Within HSE06 on r2SCAN geometries, an O atom (bonded to 2 In, 1 Ga and 1 Zn; to 1 In, 1 Ga and 1 Zn without the defect; 3.95 Å from the defect) at interstitial H (charge +1; as a hydroxyl; nearest metals Zn at 2.4 Å, Zn at 2.6 Å, In at 2.7 Å, Ga at 3.0 Å and In at 3.0 Å) in non-crystalline InGaZnO4 formed by cooling at 270 kelvin per picosecond (remark: such values missed their lab check; a learned potential made the glass; includes a lasting rearrangement of the glass) is found to have a C_Q(¹⁷O) of 3.93 MHz.